DFT results

HSE06 hybrid DFT gives the Bi–vacancy pair (E center) (Bi_Ge–V_Ge) in alpha-Ge (at the measured lattice, charge 0, spin 1/2, about Cs symmetry, nucleus: Ge with 3 Ge at 2.47 to 2.50 Å, with the most spin, mean of 2 alike) (remark: probably depends on the cell's size; sensitive to the k-mesh; rough, as it's sensitive to the k-mesh; the isotropic part lacks core polarization) a ⁷³Ge isotropic HF parameter a of -109 MHz and a ⁷³Ge axial hyperfine parameter b (defined by A∥ = a + 2b) of -9.33 MHz.